Computed values

formula & system & functional & remark & result \\
\hline
O(2×1)/Mo(110) with threefold-hollow adsorption at θ_O = 0.5 & S atom (bonded to 2 C, and to Mo of the surface) of intact adsorbed thiophene, surface coverage 0.89 nm⁻² & PBEsol ΔSCF on r2SCAN+rVV10 geometries & not checked against measurements & core-level S 2p3/2 binding-energy shift (relative to S bonded to 2 C in gaseous thiophene, after adding the adsorbate-free surface's work function) -0.78 eV \\
Si0.5Ge0.5(100)-(2×1), with one H on each dimer atom & S atom (in F4S, which has no bond to the surface; bonded to 4 F) of reacted SF6 (split into F4S (with no bond to the surface) and 2 × F (on Si)), coverage 0.82 per nm² & r2SCAN ΔSCF on r2SCAN+rVV10 geometries & not checked against measurements; one random arrangement of the alloy; other products may be lower; less sure, as electrons probably drifted into a level that the hole pulls down; a charge-transfer final state, so the main line may lie higher & core-level S 2p3/2 binding-energy shift (relative to S bonded to 6 F in gaseous SF6) -6.26 eV; final-state (screening) part of the S 2p3/2 shift (relative to S bonded to 6 F in gaseous SF6) -2.94 eV \\
a-HfO$_2$ (6.7 OH/nm²) & S atom (bonded to 2 H, and to Hf of the surface) of intact adsorbed H2S, surface coverage 0.84 nm⁻² & PBEsol ΔSCF on r2SCAN+rVV10 geometries & not checked against measurements; one small patch, and a learned potential made the glass & core-level S 2p3/2 binding-energy shift (relative to S bonded to 2 H in gaseous H2S) -1.54 eV \\
SiO$_2$(101) (α-cristobalite, single SiOH: 4.9 nm⁻²) & S atom (in C2H7HfO2S; bonded to H and Hf; accepting an H bond from O) of the adsorbed product of the step O-Hf(OMe)3* + H2S → O-Hf(OMe)2(SH)* + MeOH (earlier: Hf(OMe)4 monomer binds at O-H and loses OMe as MeOH), surface coverage 0.61 nm⁻² & HSE06 ΔSCF on r2SCAN+rVV10 geometries & not checked against measurements; the product may have lower forms & core-level S 2p3/2 binding-energy shift (relative to S bonded to 2 H in gaseous H2S) -2.16 eV \\
clean RuAl(110) slab & S atom (in OS; bonded to O, and to 2 Ru of the surface) of reacted SOCl2 (split into OS (on Al and Ru) and 2 × Cl (on Al and Ru)), surface coverage 1.00 nm⁻² & r2SCAN ΔSCF on r2SCAN+rVV10 geometries & not checked against measurements; other products may be lower & core-level S 2p3/2 binding-energy shift (relative to S bonded to O and 2 Cl in gaseous SOCl2, after adding the adsorbate-free surface's work function) -6.61 eV; initial-state part of the S 2p3/2 shift (relative to S bonded to O and 2 Cl in gaseous SOCl2, after adding the adsorbate-free surface's work function) -2.79 eV; final-state (screening) part of the S 2p3/2 shift (relative to S bonded to O and 2 Cl in gaseous SOCl2, after adding the adsorbate-free surface's work function) -3.82 eV \\
silicon (100) surface in the 2×1 reconstruction with one chlorine atom bonded to each dimer atom & S atom (bonded to 2 Si of the surface) of adsorbed atomic S, surface coverage 0.85 nm⁻² & HSE06 ΔSCF on r2SCAN+rVV10 geometries & not checked against measurements; a bond of the surface opens & core-level S 2p3/2 binding-energy shift (relative to S bonded to 2 H in gaseous H2S) -2.71 eV \\
Ru(0001) with one hcp-bound O atom per four top-layer Ru atoms (2×2 periodicity) & S atom (in SH; bonded to H, and to 3 Ru of the surface) of the adsorbed product of the step H2S → SH* + H* (H2S dissociates at a bond to H), surface coverage 0.99 nm⁻² & RPBE ΔSCF on r2SCAN+rVV10 geometries & not checked against measurements; the product may have lower forms & core-level S 2p3/2 binding-energy shift (relative to S bonded to 2 H in gaseous H2S, after adding the adsorbate-free surface's work function) -2.64 eV \\
β-Si3N4(0001) with 6.0 NH2 and 6.0 NH per nm² & S atom (bonded to N of the surface; accepting 2 H bonds from N) of adsorbed atomic S, coverage 0.67 per nm² & r2SCAN ΔSCF on r2SCAN+rVV10 geometries & not checked against measurements; at best metastable, as a reacted form is lower & core-level S 2p3/2 binding-energy shift (relative to S bonded to 2 H in gaseous H2S) -5.06 eV; initial-state part of the S 2p3/2 shift (relative to S bonded to 2 H in gaseous H2S) -2.79 eV; final-state (screening) part of the S 2p3/2 shift (relative to S bonded to 2 H in gaseous H2S) -2.27 eV \\
clean (001) face of TiSi$_2$ in the C54 structure & S atom (bonded to 2 C, and to Ti of the surface) of intact adsorbed thiophene, surface coverage 0.64 nm⁻² & RPBE ΔSCF on r2SCAN+rVV10 geometries & not checked against measurements; the thin slab distorts; the surface is metastable, as it has a lower form & core-level S 2p3/2 binding-energy shift (relative to S bonded to 2 C in gaseous thiophene, after adding the adsorbate-free surface's work function) -2.80 eV \\
bare Cu(111) & S atom (bonded to H and C, and to Cu of the surface) of intact adsorbed BuSH, coverage 1.14 per nm² & PBEsol ΔSCF on r2SCAN+rVV10 geometries & not checked against measurements & core-level S 2p3/2 binding-energy shift (relative to S bonded to H and C in gaseous BuSH, after adding the adsorbate-free surface's work function) -0.60 eV \\
bare NiAl(110) & S atom (bonded to H and C, and to Ni of the surface) of intact adsorbed EtSH, coverage 1.08 per nm² & PBEsol ΔSCF on r2SCAN+rVV10 geometries & not checked against measurements & core-level S 2p3/2 binding-energy shift (relative to S bonded to H and C in gaseous EtSH, after adding the adsorbate-free surface's work function) -0.74 eV \\
adsorbate-free Ir(111) & S atom (bonded to 3 Ir of the surface) of adsorbed atomic S, surface coverage 0.98 nm⁻² & PBEsol ΔSCF on r2SCAN+rVV10 geometries & not checked against measurements & core-level S 2p3/2 binding-energy shift (relative to S bonded to 2 H in gaseous H2S, after adding the adsorbate-free surface's work function) -2.38 eV \\
bare Al(111) & S atom (bonded to H and C, and to Al of the surface) of intact adsorbed EtSH, coverage 0.91 per nm² & PBEsol ΔSCF on r2SCAN+rVV10 geometries & not checked against measurements & core-level S 2p3/2 binding-energy shift (relative to S bonded to H and C in gaseous EtSH, after adding the adsorbate-free surface's work function) -1.28 eV \\
adsorbate-free Co(0001) & S atom (in CH3S; bonded to C, and to 3 Co of the surface) of reacted MeSH (split into CH3S (on Co) and H (on Co)), surface coverage 1.19 nm⁻² & RPBE ΔSCF on r2SCAN+rVV10 geometries & not checked against measurements; other products may be lower & core-level S 2p3/2 binding-energy shift (relative to S bonded to H and C in gaseous MeSH, after adding the adsorbate-free surface's work function) -2.33 eV \\
adsorbate-free Rh(111) & S atom (bonded to 3 Rh of the surface) of reacted H2S (split into S (on Rh) and 2 × H (on Rh)), surface coverage 1.01 nm⁻² & PBEsol ΔSCF on r2SCAN+rVV10 geometries & not checked against measurements; other products may be lower & core-level S 2p3/2 binding-energy shift (relative to S bonded to 2 H in gaseous H2S, after adding the adsorbate-free surface's work function) -3.06 eV \\
bare CoSi$_2$(111) slab whose topmost trilayer is Si–Co–Si & S atom (bonded to 2 Si and Co of the surface) of reacted COS (split into CO (on Co) and S (on Co and Si)), surface coverage 0.91 nm⁻² & r2SCAN ΔSCF on r2SCAN+rVV10 geometries & not checked against measurements; other products may be lower & core-level S 2p3/2 binding-energy shift (relative to S bonded to C in gaseous COS, after adding the adsorbate-free surface's work function) -4.16 eV; initial-state part of the S 2p3/2 shift (relative to S bonded to C in gaseous COS, after adding the adsorbate-free surface's work function) 0.04 eV; final-state (screening) part of the S 2p3/2 shift (relative to S bonded to C in gaseous COS, after adding the adsorbate-free surface's work function) -4.20 eV \\
hydroxylated (0001) slab of wurtzite ZnO (bridging OH: 5.6 nm⁻²) & S atom (in C2H5S; bonded to C, and to Zn of the surface; accepting an H bond from O) of reacted EtSH (split into C2H5S (on Zn) and H (on O)), surface coverage 0.92 nm⁻² & PBEsol ΔSCF on r2SCAN+rVV10 geometries & not checked against measurements; the slab has an unscreened polarization field; other products may be lower & core-level S 2p3/2 binding-energy shift (relative to S bonded to H and C in gaseous EtSH) -4.07 eV \\
clean NiSi(010) surface (indexed in Pnma with b as the shortest axis) & S atom (bonded to 2 H, and to 2 Ni of the surface) of intact adsorbed H2S, surface coverage 0.89 nm⁻² & PBEsol ΔSCF on r2SCAN+rVV10 geometries & not checked against measurements; the thin slab distorts; the surface is metastable, as it has a lower form; at best metastable, as a reacted form is lower; a bond of the surface opens & core-level S 2p3/2 binding-energy shift (relative to S bonded to 2 H in gaseous H2S, after adding the adsorbate-free surface's work function) -1.15 eV \\
bare Ge(100) in the p(2×2) buckled-dimer reconstruction & S atom (bonded to H and C, and to Ge of the surface) of intact adsorbed EtSH, surface coverage 0.78 nm⁻² & r2SCAN ΔSCF on r2SCAN+rVV10 geometries & not checked against measurements; less sure, as electrons probably drifted into a level that the hole pulls down & core-level S 2p3/2 binding-energy shift (relative to S bonded to H and C in gaseous EtSH) -0.29 eV; final-state (screening) part of the S 2p3/2 shift (relative to S bonded to H and C in gaseous EtSH) -2.79 eV \\
clean TiN(100) slab & S atom (bonded to H and C, and to Ti of the surface) of intact adsorbed MeSH, surface coverage 0.86 nm⁻² & r2SCAN ΔSCF on r2SCAN+rVV10 geometries & not checked against measurements & core-level S 2p3/2 binding-energy shift (relative to S bonded to H and C in gaseous MeSH, after adding the adsorbate-free surface's work function) -2.36 eV; initial-state part of the S 2p3/2 shift (relative to S bonded to H and C in gaseous MeSH, after adding the adsorbate-free surface's work function) 0.97 eV; final-state (screening) part of the S 2p3/2 shift (relative to S bonded to H and C in gaseous MeSH, after adding the adsorbate-free surface's work function) -3.33 eV \\